{"compound": "trigonal AgAlS2", "space_group": "P3m1, trigonal", "system": "point defect Te(Ag), 1 out of 9", "experiment": "undoped AgAlS2 (chalcopyrite, I-42d): band gap = 3.13 eV", "method": "LMBJ", "calculated widest gap near the Fermi level [eV]": 2.002, "calculated gap between filled and empty levels [eV]": 0.000}
{"compound": "orthorhombic LuSBr", "space_group": "Pmmn, orthorhombic", "system": "point defect P(S), 1 out of 8", "method": "HSE06+D3(BJ)", "calculated widest gap near the Fermi level [eV]": 1.913, "calculated gap between filled and empty levels [eV]": 1.270, "net spin moment of the cell [μB]": 1, "largest spin moment on one atom [μB]": 0.548}